We ran ωB97M-V/SMD//B3LYP-D4 with no outer waters on [Ru(C6H5O7)(OH)(H2O)2] (solvent: water) (octahedral, triplet, ligand bound by 1 alcohol O and 2 carboxyl O, protonated at carboxyl O; ligand, in any protonation state: citrate) and found that its Wiberg bond order from Ru to the ligand's alcohol O is 0.81, its lowest Wiberg bond order from Ru to the ligand's carboxyl O is 0.42, its highest Wiberg bond order from Ru to the ligand's carboxyl O is 0.53, its Wiberg bond order from Ru to hydroxide is 0.77, its lowest Wiberg bond order from Ru to water is 0.27 and its highest Wiberg bond order from Ru to water is 0.30. We ran ωB97M-V/SMD//B3LYP-D4 with no outer waters on [Ru(C2H5O7P2)(OH)(H2O)2] (solvent: water) (octahedral, triplet, ligand bound by 1 alcohol O and 2 phosphoryl O, protonated at phosphoryl O ×2; ligand, in any protonation state: 1-hydroxyethane-1,1-diphosphonate) and found that its Wiberg bond order from Ru to the ligand's alcohol O is 0.79, its lowest Wiberg bond order from Ru to the ligand's phosphoryl O is 0.42, its highest Wiberg bond order from Ru to the ligand's phosphoryl O is 0.49, its Wiberg bond order from Ru to hydroxide is 0.81, its lowest Wiberg bond order from Ru to water is 0.28 and its highest Wiberg bond order from Ru to water is 0.32.